First-principles data

DFT-r2SCAN predicts that Cl substituting for Al at the (101)[010] symmetric tilt grain boundary in θ-CuAl2 (substituting for Al 0.3 Å from the boundary plane, one solute atom per 0.92 nm²) (remark: not checked against measurements; a lower structure of the clean boundary exists; the solute relaxes over 1 Å off that site) has a segregation energy relative to a substitutional site in bulk CuAl2 (negative = favorable segregation) of -0.52 eV.